We ran HSE06 on NaAg3HfTe4 [P-43m] (+2.4% uniaxial strain along [001]) and found that its mean electron effective mass is 0.81 electron masses.

When indium(II) sulfide [Pnnm] (uniaxial strain ∥ [001]: +0.5%) is calculated with TASK, the mean electron effective mass is 0.56 electron masses. Experiment gives unstrained InS (orthorhombic, Pnnm) an electron mass of 0.4 m_e.

We ran r²SCAN on Al4ZrGeS10 [Amm2] (remark: doubtful) and found that its mean electron effective mass is 0.91 electron masses.

When MgHgCd2Te4 [R3m] is calculated with r²SCAN, the mean electron effective mass is 0.07 electron masses.

When SrCaPd2O6 [Amm2] (-1.6% uniaxial strain along [010]) is calculated with PBEsol (remark: doubtful), the mean electron effective mass is 1.12 electron masses.

When WOBr2I2 [P-1] (P-1-type order, 71% pairs of dissimilar atoms) is calculated with LDA (remark: doubtful: the gap is so narrow that the bands may be inverted), the mean electron effective mass is 0.36 electron masses.

We ran HSE06+D3(BJ) on C16H11ClO [P1] (+0.75% uniaxial strain along [010]) (remark: doubtful: the cell may not be fully relaxed) and found that its mean electron effective mass is 5.61 electron masses.

We ran r2SCAN+rVV10 on YOCl [R-3m] and found that its mean electron effective mass is 1.26 electron masses.

When monogermane [I-43m] (at 1 GPa) is calculated with HSE06+D3 (remark: doubtful: two programs disagree under rVV10), the mean electron effective mass is 0.90 electron masses.

We ran r2SCAN+rVV10 on delafossite CuInO2 [R-3m] (+2.25% shear strain between [0001] and [11-20]) and found that its mean electron effective mass is 0.51 electron masses.

When tetragonal WO3 [P4/ncc] is calculated with r²SCAN, the mean electron effective mass is 0.30 electron masses. Experiment gives WO3 (P21/c) an electron mass of 0.9 m_e (298 K, approximate value).

We ran PBEsol on BaLuAgS3 [Cmcm] ((001) in-plane biaxial strain of -1%) and found that its mean electron effective mass is 0.63 electron masses.

When krypton [P63/mmc] is calculated with r2SCAN+rVV10, the mean electron effective mass is 0.44 electron masses. Experimentally, Kr (solid, Fm-3m) has an electron mass of 0.5 m_e (from Wannier series of methyl iodide impurity, impurity absorption spectra).

We ran r²SCAN on lithium hexafluorotantalate [P42/mcm] and found that its mean electron effective mass is 3.59 electron masses.

We ran LDA on C16H10CdN4O2 [P-1] (remark: doubtful) and found that its mean electron effective mass is 4.29 electron masses.

We ran revTPSS on alpha-USrO4 (remark: doubtful) and found that its mean electron effective mass is 3.63 electron masses.

We ran r²SCAN on PbZn5Se2Te4 [P3m1] and found that its mean electron effective mass is 0.73 electron masses.

We ran MS2 on ZnAl4As4S [R3m] (-3.6% biaxial strain in the (0001) plane, other dimensions held) and found that its mean electron effective mass is 0.33 electron masses.

We ran PBEsol+D3(BJ)+U+SOC on Cs2Ca2AsSb [P4mm] (in the Cs2Sr2AsSb lattice) and found that its mean electron effective mass is 0.20 electron masses.

When RbAs4N3O6 [P6/mmm] is calculated with HSE06+D3(BJ), the mean electron effective mass is 0.41 electron masses.

We ran r2SCAN+SOC on CsLi2Cl3 [P-4m2] (in the CsLi2Br3 lattice) and found that its mean electron effective mass is 0.45 electron masses.

When PbZrSe3 [Pnma] is calculated with LDA, the mean electron effective mass is 0.72 electron masses.

When CH3N3O2S [P-1] is calculated with LDA, the mean electron effective mass is 5.00 electron masses.

We ran vdW-DF2 on CaTiBr5 [C2/c] (remark: doubtful) and found that its mean electron effective mass is 2.67 electron masses.